First-principles data

optB86b-vdW on r2SCAN geometries predicts that Mn impurity in OsAl (Pm-3m) (chemical-potential range limited by precipitation of the pure elements or by vacancies forming spontaneously, without other compounds as competing phases) (remark: the same calculation in r2SCAN missed its lab check; this route is in doubt) has an equilibrium activation energy of diffusion by Os vacancies, from its most stable site (Os-rich) of 4.36 eV and an equilibrium activation energy of diffusion by Os vacancies, from its most stable site (Al-rich) of 3.37 eV.